{"formula": "Ti2GaN", "sg": "P63/mmc", "case": "Au substituting for Ga, 1 in 8", "xc": "r²SCAN", "substitution energy [eV]": 0.40}
{"formula": "NiY2Ge3", "sg": "P6/mmm, hexagonal", "case": "Zn-on-Ni substitution (Zn_Ni), 1/4 substitution", "xc": "r²SCAN", "remark": "doubtful", "substitution energy [eV]": 1.15}
{"formula": "BaScAsO5", "sg": "C2/c", "case": "neutral Sc vacancy, 32-atom cell, from the pure elements", "xc": "r²SCAN+D3(BJ)-ATM", "defect formation energy [eV]": 13.01}
{"formula": "Sn2GeSi", "sg": "P-6m2, hexagonal", "case": "In-on-Si substitution (In_Si), 1/8 substitution", "xc": "GGA-PBEsol", "remark": "doubtful", "substitution energy [eV]": 0.36}
{"formula": "Ga2InTe3", "sg": "C2/m, monoclinic", "case": "atomically thin sheet, 1 layer thick", "xc": "PET-OMAD-S+D3(BJ) (machine-learned potential)", "energy of formation [eV/atom]": -0.11}
{"formula": "NiCo", "sg": "P-6m2, hexagonal", "xc": "MEAM (force field)", "volume [Å³/atom]": 11.0}
{"formula": "Cs2Hg3Sn2S8", "sg": "P-1", "case": "Ga substituting for Hg (3-fold site), 1 in 6", "xc": "DFT-LDA", "remark": "doubtful: it includes the strain energy of another functional's geometry", "substitution energy [eV]": -0.41}
{"formula": "AlCuNi2", "sg": "I4/mmm, tetragonal", "xc": "GGA-PBEsol", "elastic constant C13 [GPa]": 170.3, "elastic constant C33 [GPa]": 220.9, "elastic constant C44 [GPa]": 134.8, "Poisson's ratio (Hill average)": 0.315, "longitudinal speed of sound in a polycrystal [km/s]": 6.175, "transverse speed of sound in a polycrystal [km/s]": 3.212}
{"formula": "zirconium monogermanide", "sg": "Pnma, orthorhombic", "case": "As-on-Ge substitution (As_Ge), 1/16 substitution", "xc": "r²SCAN+D3(BJ)", "remark": "doubtful: it includes the strain energy of another functional's geometry", "substitution energy [eV]": -0.12}
{"formula": "TcSrO3", "case": "(110)-oriented film, about 10 Å thick, orientation given in the ordered crystal's axes, with selenium in place of the outermost oxygen", "xc": "HSE", "electron affinity [eV]": 3.93}
{"formula": "Al6NiIrRu4", "sg": "P4mm, tetragonal", "xc": "r²SCAN", "lattice constant a [Å]": 2.979, "lattice constant c [Å]": 17.65}
{"formula": "Al3GaSb4", "sg": "I-42m, tetragonal", "case": "Sn-on-Sb substitution (Sn_Sb), 1/20 substitution", "xc": "r²SCAN", "remark": "doubtful", "substitution energy [eV]": 1.21}
{"formula": "Zr4CoGa", "sg": "P4/mcc", "xc": "r²SCAN", "lattice constant a [Å]": 6.544, "lattice constant c [Å]": 5.455}
{"formula": "Sr3BaPBr5", "sg": "Imm2, orthorhombic", "xc": "optB88-vdW", "mean electron mass [m_e]": 0.45}
{"formula": "YFeIn5", "sg": "Pmmm", "xc": "HSE", "density of states within about 0.4 eV of the Fermi level [states/eV per atom]": 0.287, "largest spin moment on one atom [μB]": 2.826}
{"formula": "Ge2BiGaTe5", "sg": "R3m", "xc": "r²SCAN+rVV10", "energy of formation [eV/atom]": -0.13}